compound	symmetry	theory	result	expt.
CsTlPdF6 (cesium thallium palladium fluoride)	F-43m	r²SCAN	density 5.61 g cm⁻³; energy above the lowest-energy combination of other phases 66 meV per atom; crystal binding energy relative to isolated atoms 3.38 eV per atom	-
GdYbO2F	P-3m1	r²SCAN	density 8.96 g cm⁻³; energy above the lowest-energy combination of other phases 90 meV per atom; crystal binding energy relative to isolated atoms 6.17 eV per atom	-
TiCCl5F3	P-1	r²SCAN+rVV10	density 2.30 g cm⁻³; crystal binding energy relative to isolated atoms 3.89 eV per atom	-
Ba(OH)Cl·2H2O	P4/nmm	r²SCAN+rVV10	density 3.30 g cm⁻³; energy above the lowest-energy combination of other phases -15 meV per atom; crystal binding energy relative to isolated atoms 4.00 eV per atom	-
NaSnS2 (sodium tin sulfide)	R-3m	r²SCAN+rVV10	density 3.95 g cm⁻³; energy above the lowest-energy combination of other phases 88 meV per atom; crystal binding energy relative to isolated atoms 3.52 eV per atom; N(E_F) 0.55 per eV per atom	-
Nb-Re-Ru compound Nb5ReRu4	R-3m	GGA-PBE	density 10.87 g cm⁻³; energy above the lowest-energy combination of other phases 4 meV per atom; crystal binding energy relative to isolated atoms 7.19 eV per atom; N(E_F) 0.97 per eV per atom	-
Hf-Rh-Ga compound Hf4Rh7Ga6	Im-3m	r²SCAN	density 11.47 g cm⁻³; energy above the lowest-energy combination of other phases 91 meV per atom; crystal binding energy relative to isolated atoms 5.53 eV per atom; N(E_F) 0.81 per eV per atom	-
Ta-Ir-Zn compound TaIr6Zn	Fm-3m	GGA-PBE	density 19.62 g cm⁻³; energy above the lowest-energy combination of other phases 104 meV per atom; crystal binding energy relative to isolated atoms 6.94 eV per atom; N(E_F) 0.82 per eV per atom	-
WMn2Co4Si	P4/mmm	r²SCAN	density 9.73 g cm⁻³; crystal binding energy relative to isolated atoms 4.98 eV per atom; N(E_F) 0.42 per eV per atom	-
pyrite-type manganese ditelluride	Pa-3	r²SCAN	density 6.13 g cm⁻³; energy above the lowest-energy combination of other phases -14 meV per atom; crystal binding energy relative to isolated atoms 2.99 eV per atom	density 6.15 g/cm³ (from lattice constant)
AuGa2	Fm-3m	r²SCAN	density 9.85 g cm⁻³; crystal binding energy relative to isolated atoms 3.26 eV per atom; N(E_F) 0.28 per eV per atom	-
AcNbO4 (actinium niobium oxide)	I4_1/a	r²SCAN	density 6.94 g cm⁻³; energy above the lowest-energy combination of other phases -105 meV per atom; crystal binding energy relative to isolated atoms 6.98 eV per atom	-
BaAu2O4	I41/a	r²SCAN	density 9.19 g cm⁻³; energy above the lowest-energy combination of other phases -227 meV per atom; crystal binding energy relative to isolated atoms 4.11 eV per atom	-
Re2CoN (rhenium cobalt nitride)	P-6m2	r²SCAN	density 16.21 g cm⁻³; energy above the lowest-energy combination of other phases 243 meV per atom; crystal binding energy relative to isolated atoms 5.98 eV per atom; N(E_F) 0.59 per eV per atom	-
K2PdSb2 (potassium palladium antimonide)	Cmcm	r²SCAN	density 4.09 g cm⁻³; energy above the lowest-energy combination of other phases 112 meV per atom; crystal binding energy relative to isolated atoms 2.66 eV per atom; N(E_F) 0.42 per eV per atom	-
Rb2LiEuCl6 (rubidium lithium europium chloride)	Fm-3m	r²SCAN	density 3.17 g cm⁻³; crystal binding energy relative to isolated atoms 3.56 eV per atom	-